DFT results

We ran DFT-r2SCAN on Nb₃TiSc₃N₈ (R3̄m, #166) and found that its resistivity times mean free path along worst axis is 27.8 ×10⁻¹⁶ Ω m². We ran DFT-r2SCAN on MgRh3(SO4)6 (R3) and found that its resistivity times mean free path along worst axis is 205 ×10⁻¹⁶ Ω m² and its spin polarisation of current is -100 %.